Relaxed structures from a DFT study of these cases:
- an O vacancy with added NH near the interface of orthorhombic Hf0.5Zr0.5O2(100) on amorphous Al2O3
- an O vacancy near the interface of orthorhombic Hf0.5Zr0.5O2(100) on amorphous Al2O3

They can include metastable forms and reference structures, such as a clean host or a free molecule. Learned potentials proposed many of the starting structures, and made any amorphous part.

A periodic cell (Al54HHf25NO180Zr25, charge +2), relaxed in r2SCAN:
286
Lattice="11.3069 0 0 0.0483 11.343 0 0 0 24.4208" pbc="T T T"
O 6.208 1.588 0.097
O 7.102 3.971 0.075
O 8.612 6.142 0.144
O 3.616 8.192 0.106
O 7.481 8.734 0.123
O 4.486 10.774 0.092
O 1.382 3.422 0.156
O 4.684 4.486 0.221
O 8.939 2.182 0.443
O 10.072 10.103 0.365
O 11.12 6.463 0.508
O 1.81 11.002 0.517
Zr 6.426 11.083 0.927
Zr 4.136 6.393 1.042
Zr 1.908 1.664 1.13
Zr 8.864 4.279 1.132
Zr 11.092 8.341 1.211
Hf 5.54 3.041 1.449
Hf 1.069 5.08 1.404
Hf 9.865 0.635 1.527
Hf 7.535 7.233 1.491
Hf 3.244 9.741 1.453
O 3.785 1.824 1.801
O 8.171 10.958 1.959
O 10.647 4.033 2.053
O 1.54 8.601 2.054
O 5.919 6.19 2.229
O 9.438 7.934 2.405
O 0.405 1.149 2.485
O 2.79 5.648 2.521
O 5.084 10.217 2.467
O 7.308 3.42 2.567
O 6.064 1.22 2.698
O 3.858 8.005 2.724
O 1.629 3.403 2.772
O 8.365 5.685 2.779
O 10.58 10.28 2.828
O 0.369 6.402 3.095
O 7.093 8.551 3.105
O 2.64 10.949 3.114
O 9.384 1.771 3.198
O 4.874 3.945 3.214
Zr 4.346 0.654 3.703
Zr 8.804 9.677 3.682
Zr 11.138 2.907 3.763
Zr 6.586 5.138 3.845
Zr 2.107 7.436 3.769
Hf 7.548 1.859 4.057
Hf 3.066 4.097 4.096
Hf 9.872 6.387 4.052
Hf 5.32 8.668 4.067
Hf 0.798 10.915 4.068
O 3.165 2.033 4.618
O 0.937 8.875 4.63
O 7.706 11.128 4.611
O 9.989 4.353 4.651
O 5.436 6.625 4.699
O 0.142 1.291 5.12
O 2.409 5.836 5.13
O 9.208 8.111 5.081
O 4.681 10.403 5.114
O 6.928 3.548 5.196
O 5.795 1.32 5.367
O 1.295 3.569 5.395
O 8.083 5.85 5.374
O 3.544 8.141 5.37
O 10.351 10.389 5.396
O 8.838 2.042 5.817
O 4.332 4.299 5.845
O 11.122 6.58 5.801
O 6.609 8.861 5.804
O 2.075 11.093 5.829
Zr 1.95 1.802 6.379
Zr 8.738 4.101 6.391
Zr 4.225 6.378 6.388
Zr 11.005 8.648 6.357
Zr 6.512 10.915 6.363
Hf 9.983 0.632 6.684
Hf 5.496 2.892 6.731
Hf 0.96 5.165 6.7
Hf 7.754 7.437 6.691
Hf 3.259 9.716 6.708
O 3.787 1.724 7.289
O 10.576 4.01 7.299
O 6.076 6.276 7.262
O 1.534 8.594 7.281
O 8.331 10.824 7.274
O 0.449 1.128 7.732
O 2.727 5.671 7.725
O 7.264 3.422 7.787
O 9.525 7.958 7.752
O 5.044 10.216 7.784
O 6.152 1.166 8.038
O 1.615 3.396 8.033
O 8.441 5.685 7.992
O 3.896 7.97 7.991
O 10.674 10.21 7.99
O 9.4 1.778 8.469
O 4.901 4.005 8.492
O 0.368 6.3 8.454
O 7.17 8.531 8.462
O 2.685 10.83 8.5
Zr 4.387 0.605 9.017
Zr 11.096 2.886 9.013
Zr 6.619 5.177 9.013
Zr 2.1 7.433 8.981
Zr 8.887 9.712 9.016
Hf 3.078 4.077 9.311
Hf 9.862 6.409 9.328
Hf 0.815 10.848 9.268
Hf 7.607 1.875 9.394
Hf 5.37 8.617 9.351
O 5.369 6.583 9.836
O 3.261 2.039 9.94
O 0.917 8.847 9.914
O 7.744 11.161 9.901
O 10.057 4.372 10.014
O 0.185 1.216 10.306
O 2.427 5.79 10.255
O 6.989 3.593 10.393
O 9.265 8.123 10.417
O 4.762 10.366 10.486
O 8.072 5.861 10.565
O 10.298 10.459 10.615
O 1.317 3.534 10.687
O 3.509 8.155 10.656
O 5.804 1.346 10.751
O 6.708 8.848 11.065
O 8.906 2.013 11.156
O 4.355 4.32 11.206
O 11.123 6.649 11.153
O 2.114 10.965 11.19
Zr 1.874 1.632 11.468
Zr 4.113 6.38 11.599
Zr 11.036 8.775 11.627
Zr 6.631 10.827 11.617
Zr 8.67 4.117 11.663
Hf 0.843 5.151 11.825
Hf 7.849 7.367 11.966
Hf 5.294 2.823 12.07
Hf 3.416 9.679 12.072
Hf 10.064 0.641 12.176
O 5.915 6.698 12.408
O 3.436 2.026 12.694
O 10.582 4.159 12.674
O 2.407 5.934 12.776
O 1.503 8.545 12.806
O 8.431 10.726 12.754
O 0.446 1.673 12.94
O 7.069 3.166 12.953
O 8.298 5.618 13.129
O 9.624 8.046 13.11
O 11.091 10.351 13.093
O 5.699 0.523 13.288
N 5.296 10.339 13.321
O 3.926 7.921 13.362
O 7.32 8.239 13.825
O 9.484 2.002 13.881
O 2.809 10.504 13.94
Al 11.015 3.007 13.995
Al 5.648 7.611 14.009
Al 2.15 7.186 14.066
Al 8.659 9.457 14.083
Al 2.964 2.798 14.21
O 1.469 3.733 14.242
Al 1.148 9.849 14.179
O 4.44 3.706 14.253
Al 7.945 2.659 14.369
O 0.335 6.377 14.472
H 2.679 0.62 14.57
Al 10.144 7.281 14.717
Al 7.683 5.644 14.789
Al 6.382 0.123 14.9
O 5.922 6.001 14.86
Al 4.173 9.972 15.079
O 2.546 1.396 15.2
Al 4.447 5.11 15.267
O 2.81 5.893 15.348
O 1.688 8.427 15.303
O 7.793 10.431 15.317
O 7.028 1.649 15.404
O 8.068 4.049 15.441
O 10.042 8.967 15.369
Al 0.967 5.004 15.468
O 5.188 8.492 15.523
O 10.772 3.925 15.628
O 0.682 10.88 15.609
O 8.887 6.558 15.733
O 5.066 11.294 15.931
Al 1.745 0.548 16.58
Al 10.951 9.881 16.588
O 3.081 10.129 16.591
Al 9.347 3.944 16.707
O 4.391 4.832 17.01
Al 2.217 8.66 16.986
Al 8.179 10.245 17.027
Al 7.33 1.921 17.121
Al 6.048 8.117 17.064
O 9.085 2.252 17.259
O 1.209 5.257 17.254
O 6.595 6.424 17.441
O 7.798 8.581 17.375
O 9.788 10.832 17.458
Al 2.946 5.71 17.555
Al 4.366 11.056 17.587
O 0.513 1.262 17.69
Al 8.52 6.859 17.712
O 7.257 0.256 17.753
O 6.448 3.186 17.772
O 3.147 7.434 17.783
O 0.71 9.17 17.813
O 2.895 0.826 17.899
Al 5.929 4.805 17.917
O 5.27 9.426 17.936
O 8.958 5.062 18.006
Al 10.135 1.137 18.218
O 10.318 7.158 18.25
Al 0.218 5.881 18.608
O 5.073 0.275 19.097
Al 1.659 1.157 19.182
Al 11.338 8.353 19.316
O 3.132 5.403 19.353
Al 6.919 0.127 19.491
O 1.228 7.036 19.473
O 10.23 2.154 19.721
O 1.677 2.909 19.712
O 5.874 4.911 19.674
O 7.974 6.813 19.711
Al 5.012 9.261 19.653
O 10.849 4.777 19.789
Al 3.067 7.289 19.816
O 5.004 7.509 19.873
O 3.224 9.245 19.862
O 8.818 0.21 19.961
Al 9.038 5.155 19.975
O 0.532 11.222 19.962
O 9.813 8.923 20.132
O 8.128 3.717 20.322
Al 3.068 3.915 20.261
Al 6.296 6.452 20.335
O 6.836 1.649 20.365
O 4.457 2.855 20.357
Al 0.089 3.241 20.408
O 6.476 10.014 20.359
O 2.742 0.595 20.534
Al 4.428 1.106 20.49
Al 6.29 3.381 20.536
Al 8.631 2.003 20.611
Al 10.262 10.61 20.657
Al 2.043 10.284 20.758
O 0.81 8.974 20.964
Al 8.895 7.718 21.146
O 9.304 6.017 21.574
O 3.024 7.206 21.802
O 2.52 4.321 21.942
O 5.005 0.302 21.978
O 0.23 2.778 22.108
O 6.394 6.252 22.074
O 7.735 8.709 22.058
Al 6.331 10.31 22.109
O 6.258 3.505 22.322
O 8.77 2.068 22.377
O 0.46 6.376 22.428
Al 0.269 8.136 22.407
O 2.768 10.13 22.425
O 10.299 10.595 22.404
O 5.285 8.911 22.536
Al 2.119 5.926 22.642
Al 3.581 8.586 22.806
Al 1.802 3.002 22.916
O 9.868 8.014 22.906
Al 3.642 0.158 23.122
Al 6.568 7.786 23.106
Al 10.055 6.022 23.29
O 2.743 1.626 23.395
Al 7.351 2.476 23.438
Al 10.199 2.486 23.398
Al 6.05 4.976 23.412
Al 8.844 9.603 23.406
O 7.45 10.902 23.368
O 10.03 4.24 23.764
O 0.82 8.957 23.826
Al 0.252 10.702 23.812
O 11.146 1.123 24.23
O 5.919 6.69 24.334
O 2.407 5.855 24.37

A periodic cell (Al54HHf25NO180Zr25, charge +2), relaxed in r2SCAN:
286
Lattice="11.3069 0 0 0.0483 11.343 0 0 0 24.4208" pbc="T T T"
O 6.204 1.58 0.111
O 7.097 3.963 0.086
O 3.615 8.185 0.106
O 7.483 8.717 0.115
O 4.481 10.767 0.093
O 1.383 3.409 0.173
O 4.681 4.477 0.231
O 8.611 6.131 0.151
O 10.063 10.093 0.368
O 8.935 2.175 0.459
O 11.118 6.452 0.518
O 1.803 10.99 0.522
Zr 6.42 11.075 0.929
Zr 4.135 6.387 1.044
Zr 1.908 1.648 1.139
Zr 8.862 4.272 1.14
Zr 11.089 8.333 1.209
Hf 1.07 5.071 1.413
Hf 9.861 0.627 1.533
Hf 5.538 3.037 1.461
Hf 7.534 7.228 1.489
Hf 3.241 9.733 1.453
O 3.784 1.818 1.813
O 8.164 10.95 1.964
O 10.645 4.029 2.064
O 1.537 8.595 2.055
O 5.919 6.185 2.229
O 9.435 7.931 2.411
O 0.4 1.146 2.493
O 2.791 5.644 2.528
O 5.08 10.215 2.472
O 7.306 3.418 2.582
O 6.063 1.218 2.715
O 3.857 8.004 2.727
O 1.627 3.399 2.786
O 8.364 5.682 2.785
O 10.576 10.279 2.837
O 0.368 6.398 3.105
O 7.09 8.547 3.108
O 2.636 10.949 3.117
O 9.38 1.764 3.21
O 4.874 3.943 3.224
Zr 4.343 0.654 3.71
Zr 8.798 9.677 3.684
Zr 11.134 2.905 3.77
Zr 2.105 7.436 3.771
Zr 6.585 5.14 3.851
Hf 7.546 1.862 4.072
Hf 3.065 4.098 4.104
Hf 9.869 6.391 4.054
Hf 5.317 8.671 4.07
Hf 0.795 10.916 4.075
O 3.167 2.033 4.631
O 0.937 8.877 4.634
O 7.707 11.129 4.622
O 9.989 4.356 4.661
O 5.431 6.627 4.699
O 0.144 1.294 5.131
O 2.408 5.839 5.135
O 9.208 8.116 5.088
O 4.683 10.407 5.124
O 6.929 3.556 5.216
O 5.798 1.324 5.39
O 1.296 3.57 5.405
O 8.082 5.859 5.376
O 3.542 8.147 5.374
O 10.354 10.393 5.409
O 8.837 2.047 5.832
O 11.119 6.586 5.808
O 6.608 8.866 5.81
O 2.078 11.098 5.837
O 4.333 4.302 5.853
Zr 1.95 1.806 6.388
Zr 8.741 4.112 6.398
Zr 4.225 6.383 6.387
Zr 11.009 8.653 6.364
Zr 6.518 10.917 6.371
Hf 9.985 0.638 6.696
Hf 5.499 2.903 6.75
Hf 0.955 5.168 6.702
Hf 7.768 7.448 6.694
Hf 3.264 9.721 6.713
O 3.787 1.737 7.309
O 10.578 4.006 7.301
O 6.083 6.287 7.257
O 1.537 8.609 7.286
O 8.332 10.828 7.286
O 0.452 1.131 7.745
O 2.723 5.68 7.723
O 7.275 3.435 7.82
O 9.531 7.973 7.763
O 5.048 10.229 7.804
O 1.609 3.401 8.046
O 8.451 5.706 7.987
O 3.903 7.979 7.99
O 10.678 10.219 8.006
O 6.15 1.182 8.07
O 9.403 1.772 8.484
O 4.899 4.037 8.491
O 0.368 6.309 8.456
O 7.175 8.543 8.47
O 2.692 10.842 8.514
Zr 4.383 0.621 9.034
Zr 11.094 2.889 9.025
Zr 6.622 5.212 9.001
Zr 2.102 7.439 8.984
Zr 8.899 9.715 9.027
Hf 3.068 4.11 9.307
Hf 9.877 6.414 9.345
Hf 0.823 10.852 9.281
Hf 7.612 1.896 9.416
Hf 5.371 8.645 9.351
O 5.382 6.618 9.828
O 0.92 8.849 9.921
O 7.758 11.179 9.914
O 3.291 2.07 9.969
O 10.025 4.37 9.98
O 0.214 1.223 10.325
O 2.417 5.81 10.252
O 6.909 3.62 10.437
O 9.28 8.131 10.43
O 4.77 10.394 10.536
O 8.068 5.877 10.554
O 3.513 8.177 10.643
O 10.307 10.459 10.638
O 1.323 3.544 10.713
O 5.829 1.363 10.804
O 6.722 8.894 11.067
O 8.905 2.036 11.155
O 4.314 4.375 11.17
O 11.118 6.63 11.204
O 2.132 10.978 11.198
Zr 1.905 1.639 11.482
Zr 4.123 6.424 11.593
Zr 6.647 10.849 11.612
Zr 8.684 4.154 11.661
Zr 11.066 8.775 11.652
Hf 0.873 5.129 11.915
Hf 5.382 2.981 12.001
Hf 7.876 7.388 11.969
Hf 3.406 9.658 12.1
Hf 10.088 0.655 12.183
O 5.943 6.701 12.395
O 10.516 4.137 12.642
O 2.434 6.052 12.736
O 3.529 1.931 12.756
O 1.556 8.604 12.788
O 8.419 10.8 12.787
O 0.483 1.666 12.939
O 7.124 3.207 12.963
O 8.321 5.664 13.12
O 9.643 8.093 13.132
O 11.123 10.378 13.116
O 5.462 0.597 13.349
H 4.486 0.998 13.26
O 3.976 7.931 13.372
N 5.459 10.356 13.434
O 7.327 8.297 13.782
O 9.53 1.962 13.878
Al 11.046 3.005 13.947
O 1.442 3.922 13.87
O 2.917 10.49 13.933
Al 5.695 7.591 14.013
O 4.44 3.817 14.072
Al 2.156 7.229 14.062
Al 8.688 9.491 14.094
Al 2.931 2.908 14.17
Al 1.226 9.956 14.208
Al 7.997 2.63 14.356
O 0.351 6.393 14.437
Al 10.195 7.34 14.743
Al 7.745 5.627 14.792
Al 6.376 0.048 14.936
O 5.982 5.983 14.853
Al 4.197 9.939 15.131
Al 4.475 5.119 15.226
O 7.046 1.607 15.345
O 2.814 5.875 15.301
O 1.65 8.455 15.291
O 8.163 4.027 15.412
Al 1.022 4.999 15.399
O 10.096 9.025 15.388
O 7.826 10.414 15.353
O 2.339 2.095 15.509
O 5.285 8.479 15.52
O 10.873 3.871 15.583
O 0.785 10.991 15.643
O 8.929 6.577 15.72
O 5.052 11.314 15.96
Al 1.635 0.939 16.528
O 3.225 9.919 16.616
Al 11.042 9.952 16.593
Al 9.432 3.894 16.689
O 4.415 4.831 16.967
Al 2.22 8.601 16.993
Al 7.337 1.896 17.076
Al 6.111 8.104 17.073
Al 8.241 10.22 17.053
O 1.214 5.249 17.215
O 9.088 2.23 17.252
O 6.643 6.398 17.432
O 7.859 8.554 17.391
O 9.836 10.835 17.476
Al 2.954 5.646 17.562
Al 4.309 11 17.585
O 7.287 0.241 17.735
O 6.46 3.174 17.699
Al 8.564 6.83 17.702
O 0.435 1.388 17.765
O 3.144 7.366 17.792
O 0.729 9.145 17.816
O 2.775 0.674 17.868
Al 5.947 4.785 17.889
O 9.029 5.028 17.976
O 5.355 9.403 17.971
Al 10.084 1.127 18.291
O 10.337 7.136 18.253
Al 0.23 5.852 18.592
O 5.054 0.311 19.047
Al 1.621 1.105 19.184
Al 0.04 8.328 19.309
O 3.13 5.348 19.352
Al 6.879 0.127 19.454
O 1.234 7.003 19.477
O 5.872 4.872 19.649
O 1.683 2.861 19.749
O 7.993 6.766 19.708
Al 5.033 9.197 19.662
O 10.203 2.161 19.78
O 10.872 4.76 19.796
Al 3.071 7.247 19.804
O 8.827 0.208 19.924
O 5.015 7.453 19.879
O 3.246 9.203 19.869
Al 9.06 5.127 19.975
O 0.513 11.188 19.963
O 9.817 8.896 20.133
O 8.112 3.712 20.329
Al 3.062 3.876 20.279
Al 6.314 6.4 20.327
O 6.831 1.633 20.365
O 4.454 2.829 20.376
Al 0.097 3.224 20.425
O 6.454 10.031 20.364
O 2.734 0.554 20.522
Al 4.412 1.08 20.476
Al 6.277 3.36 20.547
Al 8.613 1.996 20.63
Al 2.051 10.244 20.749
Al 10.247 10.586 20.651
O 0.818 8.942 20.964
Al 8.901 7.69 21.144
O 9.316 5.993 21.58
O 3.033 7.178 21.806
O 4.989 0.298 21.978
O 2.521 4.302 21.958
O 7.737 8.689 22.044
O 0.225 2.77 22.13
O 6.402 6.226 22.071
Al 6.313 10.314 22.11
O 6.249 3.491 22.333
O 8.754 2.054 22.394
O 0.462 6.359 22.442
Al 0.269 8.117 22.408
O 2.766 10.107 22.425
O 10.281 10.578 22.4
O 5.285 8.897 22.529
Al 2.121 5.909 22.649
Al 3.583 8.565 22.801
Al 1.796 2.989 22.93
O 9.867 7.996 22.911
Al 3.629 0.142 23.119
Al 6.569 7.77 23.093
Al 10.057 6.009 23.295
O 2.732 1.608 23.405
Al 7.341 2.468 23.449
Al 10.192 2.475 23.407
Al 6.047 4.965 23.418
Al 8.838 9.587 23.399
O 7.438 10.887 23.37
O 10.027 4.228 23.777
O 0.811 8.949 23.826
Al 0.238 10.69 23.81
O 11.136 1.108 24.236
O 5.914 6.68 24.328
O 2.406 5.843 24.379

A periodic cell (Al54HHf25NO180Zr25, charge +2), relaxed in r2SCAN:
286
Lattice="11.3069 0 0 0.0483 11.343 0 0 0 24.4208" pbc="T T T"
O 7.105 3.975 0.023
O 6.187 1.603 0.079
O 3.611 8.165 0.12
O 7.554 8.663 0.102
O 4.484 10.764 0.102
O 1.374 3.398 0.161
O 4.678 4.49 0.206
O 8.665 6.112 0.185
O 10.079 10.068 0.38
O 8.971 2.164 0.501
O 11.128 6.45 0.476
O 1.813 10.969 0.507
Zr 6.415 11.117 0.963
Zr 1.908 1.638 1.135
Zr 4.146 6.396 1.073
Zr 8.857 4.217 1.169
Zr 11.094 8.357 1.272
Hf 1.078 5.046 1.438
Hf 9.873 0.611 1.548
Hf 5.525 3.039 1.463
Hf 7.546 7.221 1.526
Hf 3.262 9.732 1.474
O 3.785 1.829 1.791
O 8.171 10.937 1.961
O 10.649 4.046 2.071
O 1.557 8.602 2.064
O 5.917 6.178 2.234
O 9.44 7.91 2.42
O 0.411 1.133 2.494
O 2.797 5.639 2.529
O 5.098 10.216 2.479
O 7.301 3.41 2.555
O 6.064 1.223 2.692
O 3.87 8.001 2.735
O 1.628 3.4 2.783
O 8.36 5.669 2.794
O 10.591 10.244 2.84
O 0.367 6.421 3.071
O 7.099 8.539 3.108
O 2.648 10.952 3.11
O 9.392 1.763 3.21
O 4.874 3.943 3.214
Zr 4.352 0.648 3.735
Zr 8.809 9.667 3.722
Zr 11.146 2.893 3.794
Zr 2.119 7.433 3.798
Zr 6.586 5.132 3.882
Hf 7.559 1.851 4.082
Hf 3.073 4.091 4.125
Hf 9.88 6.373 4.08
Hf 5.332 8.668 4.101
Hf 0.81 10.907 4.097
O 3.172 2.029 4.62
O 0.951 8.87 4.637
O 7.71 11.126 4.612
O 9.999 4.344 4.654
O 5.448 6.625 4.7
O 0.149 1.287 5.133
O 2.414 5.834 5.135
O 9.217 8.104 5.092
O 4.689 10.405 5.128
O 6.941 3.543 5.197
O 5.805 1.319 5.371
O 1.312 3.561 5.41
O 8.097 5.846 5.387
O 3.561 8.139 5.382
O 10.362 10.384 5.409
O 8.844 2.034 5.823
O 4.353 4.303 5.839
O 11.136 6.574 5.798
O 6.627 8.864 5.809
O 2.087 11.09 5.831
Zr 1.958 1.798 6.417
Zr 8.753 4.101 6.424
Zr 4.231 6.381 6.422
Zr 11.017 8.644 6.393
Zr 6.515 10.921 6.399
Hf 9.993 0.631 6.716
Hf 0.97 5.159 6.732
Hf 7.769 7.438 6.726
Hf 3.265 9.713 6.747
Hf 5.5 2.892 6.758
O 3.795 1.73 7.29
O 10.589 3.999 7.294
O 6.088 6.274 7.259
O 1.548 8.584 7.282
O 8.339 10.825 7.283
O 0.464 1.126 7.747
O 2.742 5.67 7.729
O 7.275 3.429 7.793
O 9.538 7.967 7.765
O 5.059 10.22 7.803
O 6.159 1.172 8.04
O 8.456 5.695 8
O 3.912 7.975 8.008
O 10.683 10.216 8.006
O 1.614 3.408 8.06
O 9.412 1.779 8.476
O 4.902 4.006 8.494
O 0.38 6.305 8.453
O 7.181 8.535 8.48
O 2.693 10.821 8.505
Zr 6.631 5.187 9.033
Zr 2.123 7.417 9.015
Zr 4.397 0.605 9.059
Zr 11.112 2.884 9.059
Zr 8.894 9.727 9.053
Hf 0.83 10.851 9.303
Hf 7.619 1.895 9.412
Hf 3.093 4.053 9.362
Hf 9.892 6.407 9.363
Hf 5.388 8.639 9.403
O 5.391 6.589 9.838
O 3.201 2.004 9.928
O 0.934 8.834 9.918
O 7.742 11.19 9.916
O 10.044 4.374 9.974
O 0.204 1.223 10.329
O 2.435 5.776 10.265
O 6.971 3.603 10.404
O 9.292 8.136 10.426
O 4.755 10.379 10.511
O 8.068 5.901 10.564
O 10.327 10.456 10.611
O 5.757 1.369 10.728
O 1.324 3.523 10.747
O 3.532 8.125 10.669
O 6.716 8.928 11.086
O 8.874 2.033 11.164
O 4.343 4.288 11.206
O 11.128 6.617 11.198
O 2.11 10.947 11.205
Zr 1.902 1.606 11.54
Zr 4.137 6.341 11.618
Zr 8.666 4.193 11.679
Zr 11.063 8.774 11.655
Zr 6.635 10.949 11.672
Hf 0.86 5.104 11.935
Hf 7.879 7.447 11.965
Hf 5.405 2.86 12.147
Hf 3.395 9.62 12.104
Hf 10.04 0.638 12.177
O 5.957 6.724 12.393
O 10.504 4.126 12.645
O 3.517 1.929 12.741
O 8.493 10.666 12.681
O 2.44 5.976 12.771
O 1.525 8.541 12.798
O 0.418 1.642 12.96
O 7.094 3.591 12.994
O 8.423 5.769 13.124
O 9.652 8.105 13.132
O 11.123 10.363 13.113
O 6.514 1.186 13.229
N 5.19 10.438 13.342
H 4.685 11.338 13.28
O 3.932 7.852 13.397
O 7.317 8.334 13.792
O 9.404 1.965 13.854
Al 10.956 2.974 13.946
O 1.422 3.865 13.911
O 2.838 10.427 13.946
Al 5.683 7.618 13.994
O 4.443 3.779 14.114
Al 2.157 7.201 14.063
Al 8.675 9.511 14.084
Al 2.938 2.856 14.17
Al 1.175 9.9 14.215
Al 7.777 2.546 14.267
O 0.331 6.358 14.435
Al 7.725 5.587 14.728
Al 10.159 7.308 14.71
Al 6.349 0.256 14.799
O 5.975 6.002 14.844
Al 4.21 9.956 15.081
Al 4.49 5.107 15.221
O 1.609 8.41 15.309
O 7.796 10.547 15.272
O 8.091 4 15.379
Al 0.989 4.954 15.387
O 2.815 5.841 15.36
O 10.048 9.005 15.403
O 2.387 2.034 15.523
O 5.275 8.493 15.503
O 6.927 1.746 15.559
O 10.823 3.854 15.577
O 8.906 6.538 15.718
O 0.761 10.949 15.662
O 5.065 11.328 15.903
Al 1.675 0.87 16.512
Al 9.361 3.921 16.621
O 3.232 9.922 16.587
Al 11.004 9.923 16.603
O 4.457 4.816 16.969
Al 6.123 8.128 17.026
Al 2.212 8.612 16.978
Al 8.2 10.288 16.972
Al 7.314 1.943 17.216
O 1.193 5.211 17.206
O 9.072 2.281 17.272
O 7.866 8.596 17.319
O 6.636 6.434 17.448
Al 2.946 5.636 17.48
O 9.814 10.868 17.469
Al 4.345 10.996 17.538
Al 8.557 6.841 17.628
O 0.483 1.383 17.743
O 7.304 0.258 17.81
O 3.104 7.356 17.793
O 0.71 9.13 17.824
O 2.801 0.643 17.881
Al 5.951 4.827 17.928
O 6.47 3.175 18.023
O 8.949 5.024 17.96
O 5.354 9.396 17.95
Al 10.127 1.181 18.174
O 10.325 7.094 18.254
Al 0.232 5.812 18.581
O 5.048 0.234 19.074
Al 1.635 1.074 19.182
O 3.107 5.324 19.305
Al 11.338 8.297 19.3
Al 6.902 0.064 19.515
O 1.211 6.963 19.5
Al 4.984 9.214 19.631
O 10.834 4.696 19.749
O 5.838 4.935 19.688
O 7.98 6.774 19.726
O 10.159 2.06 19.762
O 1.65 2.826 19.753
Al 3.061 7.22 19.768
O 3.204 9.185 19.847
Al 9.034 5.116 19.906
O 4.981 7.473 19.893
O 0.513 11.163 19.973
O 8.726 0.112 20.114
O 9.825 8.871 20.126
Al 3.031 3.859 20.244
O 4.426 2.808 20.317
O 8.115 3.676 20.32
Al 6.3 6.451 20.346
O 6.791 1.602 20.392
Al 0.047 3.161 20.401
Al 6.244 3.343 20.415
O 6.401 9.982 20.406
O 2.732 0.533 20.537
Al 4.411 1.059 20.479
Al 8.58 1.915 20.654
Al 2.038 10.224 20.749
Al 10.237 10.563 20.66
O 0.815 8.911 20.967
Al 8.898 7.675 21.125
O 9.328 5.953 21.556
O 3.03 7.152 21.815
O 2.501 4.274 21.941
O 4.973 0.294 22
O 7.752 8.688 22.038
O 0.182 2.739 22.115
O 6.432 6.254 22.084
Al 6.285 10.312 22.146
O 6.21 3.525 22.247
O 8.714 2.057 22.416
O 0.453 6.327 22.443
Al 0.265 8.096 22.407
O 2.761 10.071 22.429
O 10.304 10.537 22.415
Al 2.125 5.876 22.641
O 5.294 8.883 22.588
Al 3.588 8.534 22.809
Al 1.76 2.961 22.91
O 9.859 7.958 22.882
Al 3.604 0.12 23.132
Al 6.599 7.776 23.12
Al 10.059 5.97 23.293
O 2.706 1.59 23.395
Al 7.252 2.5 23.368
Al 10.167 2.453 23.426
Al 6.034 4.981 23.386
Al 8.85 9.573 23.405
O 7.428 10.858 23.403
O 10.02 4.205 23.779
O 0.796 8.91 23.841
Al 0.251 10.67 23.817
O 11.135 1.085 24.232
O 5.939 6.671 24.344
O 2.396 5.828 24.382
